Computed values

double perovskite Ca2FeSbO6, neutral He interstitial, 40-atom cell by DFT-HSE06 (remark: not the ground state) -> maximum host-atom displacement 0.267 Å
orthorhombic AuAg4In7 (Amm2), neutral B interstitial, 24-atom cell by DFT-r2SCAN -> maximum host-atom displacement 0.293 Å
RuI3 (P63/mcm), neutral O interstitial, 24-atom cell by r2SCAN+D3(BJ) -> maximum host-atom displacement 1.032 Å
tetragonal VNbMo2O10 (P4mm), neutral Nb self-interstitial, 28-atom cell by DFT-r2SCAN -> maximum host-atom displacement 0.782 Å
orthorhombic La4PdAg3 (Pmm2), neutral La self-interstitial, 32-atom cell by DFT-r2SCAN -> maximum host-atom displacement 0.410 Å
tetragonal Au5InGe (P4/mmm), neutral B interstitial, 28-atom cell by DFT-r2SCAN -> maximum host-atom displacement 0.812 Å
CaGa2SiN4 (I-42m), neutral N interstitial, 32-atom cell by DFT-HSE06 -> maximum host-atom displacement 0.654 Å
cubic Hf4BN3 (Pm-3m), neutral N self-interstitial, 32-atom cell by DFT-r2SCAN -> maximum host-atom displacement 0.271 Å
tetragonal BaLaFeO4 (I4mm), neutral Ba on the La site, 35-atom cell by DFT-r2SCAN -> maximum host-atom displacement 0.570 Å
orthorhombic CsKAgSb (Ama2), neutral Cu interstitial, 32-atom cell by DFT-PBEsol -> maximum host-atom displacement 1.027 Å
cubic MgMnCr4Se8 (F-43m), neutral Mg self-interstitial, 28-atom cell by DFT-r2SCAN -> maximum host-atom displacement 1.886 Å
monoclinic Ga3P2As (Cc), neutral Cu interstitial, 36-atom cell by DFT-r2SCAN -> maximum host-atom displacement 0.068 Å
tetragonal La5GeSe4 (I4/m), neutral Se self-interstitial, 30-atom cell by DFT-r2SCAN (remark: doubtful: the result may have an error that comes from the set-up or the analysis) -> maximum host-atom displacement 2.631 Å
tetragonal BaPd3Ga4 (P4/mmm), neutral Ba self-interstitial, 32-atom cell by DFT-r2SCAN -> maximum host-atom displacement 0.323 Å
VSbO5 (C2/c), neutral Cu interstitial, 28-atom cell by DFT-r2SCAN -> maximum host-atom displacement 0.325 Å
orthorhombic KTi2F7 (Cmmm), neutral Ti self-interstitial, 30-atom cell by DFT-r2SCAN (remark: doubtful: the cell may not be fully relaxed) -> maximum host-atom displacement 0.857 Å
orthorhombic ScZnGaAl (Pmmm), neutral C interstitial, 32-atom cell by DFT-r2SCAN -> maximum host-atom displacement 0.098 Å
rhombohedral TiTa3O6 (R-3), neutral Ta self-interstitial, 40-atom cell by DFT-r2SCAN -> maximum host-atom displacement 2.525 Å
tetragonal Ag2MnGeTe4 (I-42m), neutral Mn self-interstitial, 32-atom cell by DFT-PBEsol -> maximum host-atom displacement 2.224 Å
rhombohedral Ti4SnTe8 (R-3m), neutral C interstitial, 26-atom cell by DFT-r2SCAN -> maximum host-atom displacement 1.129 Å
tetragonal Ba5Ge2Bi (I4/mcm), neutral vacant Ge site, 32-atom cell by DFT-r2SCAN -> maximum host-atom displacement 0.239 Å
NaLaTi2O6 (Pmn21), neutral O vacancy (site 2 of 4), 40-atom cell by DFT-r2SCAN -> maximum host-atom displacement 0.157 Å
NbMo3S7Se (Pm), neutral Mo interstitial, 24-atom cell by r2SCAN+D3(BJ) (remark: doubtful: the cells may differ in a second way, such as a distortion that only some of them made, so their differences needn't come from the stated change) -> maximum host-atom displacement 0.995 Å
tetragonal MnPd8 (I4/mmm), neutral C interstitial, 27-atom cell by DFT-PBEsol -> maximum host-atom displacement 0.055 Å
BaSr2Mn2Si4O14 (C2), neutral Mn vacancy (4-fold site), 46-atom cell by DFT-HSE06 -> maximum host-atom displacement 0.352 Å
trigonal Hf2ZrS3Se3 (P31m), neutral Cu interstitial, 27-atom cell by r2SCAN+D3(BJ) -> maximum host-atom displacement 0.076 Å
triclinic SrCuBiSe3 (P-1), neutral Xe interstitial, 36-atom cell by DFT-r2SCAN -> maximum host-atom displacement 0.568 Å
trigonal SrNiTeO6 (P312), neutral H interstitial, 27-atom cell by DFT-PBEsol -> maximum host-atom displacement 0.254 Å
orthorhombic V13Pd3 (Amm2), neutral vacant vanadium site (site 1 of 7), 32-atom cell by DFT-r2SCAN -> maximum host-atom displacement 0.103 Å
rhombohedral CdRhF6 (R-3), neutral Rh self-interstitial, 32-atom cell by DFT-r2SCAN -> maximum host-atom displacement 1.464 Å
trigonal Zr6ZnSb2 (P31m), neutral H interstitial, 27-atom cell by DFT-r2SCAN -> maximum host-atom displacement 0.061 Å
La2Zn4Ga3Sn (P-4m2), neutral B interstitial, 30-atom cell by DFT-r2SCAN -> maximum host-atom displacement 0.442 Å